{"compound": "In3GaAlSb5", "space_group": "R3m", "system": "neutral Ga-on-Sb antisite (site 4 of 5), 40-atom cell", "method": "PBE+D3(BJ)", "remark": "doubtful: the moment doesn't fit the electron count, so bands are partly filled on this k-mesh", "calculated gap between filled and empty levels [eV]": 0.000}
{"compound": "cubic Li8OS3", "space_group": "Pm-3m, No. 221", "method": "r²SCAN", "volume [Å³ per atom]": 13.4}
{"compound": "(11-20) trigonal AlInN3Sc surface", "space_group": "P3m1, No. 156", "system": "4.7 Å thick", "method": "GGA-PBE", "surface energy [J/m²]": 2.18}
{"compound": "monoclinic B3FeNi2", "space_group": "C2/m, No. 12", "method": "DFT-LDA", "calculated band gap [eV]": 0.00}